- PbPaUS₆ (No. 163): r²SCAN+rVV10 atomic volume 27 A^3/atom